Calculated properties

Task: estimate the HSE06 result for the F$_{O}$–B$_{Mg}$ center in periclase (MgO) (most stable geometry for each charge state) (remark: not checked against measurements).
Answer: (+/0) defect level above the top of the valence band 5.55 eV, linear pressure coefficient of ε(+1/0) − E$_{VBM}$ 46 meV/GPa and linear pressure coefficient of E$_{CBM}$ − ε(+1/0) 19 meV/GPa